binary-encounter-Bethe (BEB) theory on G0W0 levels//ωB97X-D3(BJ) predicts that gaseous SnF3 (name: tin trifluoride) (remark: this method missed its lab check) has a maximum total electron-impact ionization cross section of 6.80 Å².